Computed values

According to PBE0, tetragonal lanthanum vanadate has a calculated least direct gap of 5.47 eV and a density of 4.64 g/cm³.